DFT results

formula & symmetry & system & method & result \\
\hline
Sn₃S₄Se₂ & Cm, no. 8 & (001) biaxial strain, ε = -1.5% & PBE+D3(BJ) & longest distance from Se to its first shell of neighbours 2.695 Å; strain normal to the (001) plane 1.361 % \\
Fe3Se4 & C2/m & +1.6% biaxial strain in the (010) plane & DFT (PBEsol) & longest distance from Se to its first shell of neighbours 2.531 Å \\